## Sc5Sb4Te [I4/m], (001) face, 8.7 Å slab
r2SCAN results
work function φ: 3.81 eV

## CaAu3Sn3 [P21/m], (010) face, 4.7 Å slab
LDA results
remark: doubtful
work function φ: 3.42 eV